DFT results

We ran GGA-PBEsol on Ti4Nb4Si5Ge3 (Pm) (-1.5% uniaxial strain along [100]) and found that its density of states within about 0.4 eV of the Fermi level is 0.550 states/eV per atom, its energy relative to the unstrained cell is 0.849 meV/atom and its uniaxial stress, positive in tension is -1.261 GPa.
We ran r²SCAN on orthorhombic chrome carbide and found that its density of states within about 0.4 eV of the Fermi level is 0.665 states/eV per atom.
We ran GGA-PBE on TaNbW2S8 (Cmmm) and found that its density of states within about 0.4 eV of the Fermi level is 0.437 states/eV per atom.
We ran LAK on ZrTaSi2 (Pmc21) and found that its density of states within about 0.4 eV of the Fermi level is 0.400 states/eV per atom.